Simulation summary

With DFT-PBEsol, we obtain for trigonal ordered ScIn0.5Ga0.5O3 (P-3m1) (uniaxially strained by +3% along [11-20], zero transverse strain) a hole mass (harmonic mean over directions) of 0.591 m_e.
Calculations on rhombohedral copper aluminum sulfide (R-3m) with PBE+D3(BJ) (remark: doubtful) yield a hole mass (harmonic mean over directions) of 0.704 m_e. As measured, CuAlS2 (I-42d) has a hole mass of 1.1 m_e (single crystal, heavy holes, topmost valence band V1, from exciton translation mass 1.0-1.3, exciton reflectivity analysis).
With AM05, we obtain for cubic Pb2TiSnO6 (Fm-3m) (remark: doubtful) a hole mass (harmonic mean over directions) of 0.802 m_e.
Calculations on monoclinic ordered Cd0.5Zn0.5S (Pm) ((001) biaxial strain, ε = +0.75%) with DFT-PBEsol yield a hole mass (harmonic mean over directions) of 0.339 m_e, an energy relative to the unstrained cell of 0.746 meV/atom and a mean in-plane stress, positive in tension of 0.884 GPa.
Calculations on MoAsF (R3m) (+2.25% uniaxial strain along [1-100]) with PBE+D3(BJ) (remark: doubtful) yield a hole mass (harmonic mean over directions) of 1.671 m_e.
With PBE+D3(BJ), we obtain for monoclinic BeHgZn2Te4 (C2) a hole mass (harmonic mean over directions) of 0.220 m_e.
Calculations on monoclinic InAl2N3 (Cm) (+1.6% (100) biaxial strain, out-of-plane dimension fixed) with DFT-PBE (remark: doubtful) yield a hole mass (harmonic mean over directions) of 1.152 m_e.
Calculations on monoclinic Li5SbO5 (C2/m) with DFT-PBE (remark: doubtful) yield a hole mass (harmonic mean over directions) of 1.468 m_e.